Calculated properties

At the PBEsol level, rhombohedral SrBi$_{2}$SnO$_{6}$ (R32) shows a calculated electronic band gap of 0.62 eV.

At the rigid-ion Morse (force field) level, monoclinic SnSiO$_{4}$ (P2) (uniaxial strain ∥ [010]: -4.5%, transverse dimensions constant) shows a strain energy E$_{s}$ of 2.860 meV per atom and a uniaxial stress (tension positive) of -1.198 GPa.

According to PBE, ScGa2AlO6 (R3) (+1% uniaxial strain along [11-20]) has an atomic volume of 10.2 Å3/atom.

According to r²SCAN+rVV10, orthorhombic germanium monotelluride (biaxial ε$_{∥}$ = +1%, (001) plane) has a maximum distance from Te to its first-shell neighbors of 3.250 Å and a strain perpendicular to the (001) plane of -0.305 %.